Simulation summary

formula, system, functional, quadrupole coupling eQVzz/h of ²⁷Al [MHz], net spin on the atom (in its Voronoi cell) [electrons]
wurtzite AlN, "carbon on the nitrogen site, charge +1, spin 1, about C1 symmetry, nucleus: Al with 3 N at 1.85 Å and 1 C at 2.15 Å, 2.15 Å from the atom with the most spin", PBEsol on HSE06 geometries, 15.9, 0.068